Q: What does DFT-HSE06 give for Mo substituting for Fe in Hf5FeSb2 (space group C2/c) (1 in 4) (remark: doubtful: it includes the strain energy of another functional's geometry)?
A: The substitutional energy is -0.5 eV.

Task: estimate the SevenNet-0 (machine-learned potential) result for lead substituting for vanadium (Pb_V) in B2 VRu (site fraction 1/16).
Answer: substitutional energy 2.1 eV

Task: estimate the DFT-r2SCAN result for germanium substituting for carbon (Ge_C) (site 2 of 5) in Zr2Ta2MoC5 (space group Imm2, no. 44) (site fraction 1/15).
Answer: substitutional energy 2.3 eV

Task: estimate the DFT-PBEsol result for lead substituting for phosphorus (Pb_P) (next to 2 P) in HgP2 (space group P4_32_12, no. 96) (site fraction 1/32).
Answer: substitutional energy 1.4 eV